NiAg2CuO4 (space group P2/m) by r2SCAN meta-GGA => density of states within about 0.4 eV of the Fermi energy 0.321 states/eV per atom, spin polarisation near the Fermi level 14.21 %, highest spin moment of any atom 0.923 Bohr magnetons
Mo2 Nb1 V1 (space group Fm-3m, #225) by r²SCAN+SOC => density of states within about 0.4 eV of the Fermi energy 0.725 states/eV per atom
chalcopyrite-type CuPN<sub>2</sub> by HSE12 => theoretical widest band gap in the vicinity of the Fermi level 3.744 eV, theoretical highest occupied to lowest unoccupied eigenvalue gap 3.744 eV
Ag1 Cl3 Na2 (space group C2/m, #12) by evGW0@r²SCAN => theoretical widest band gap in the vicinity of the Fermi level 5.082 eV, theoretical highest occupied to lowest unoccupied eigenvalue gap 5.082 eV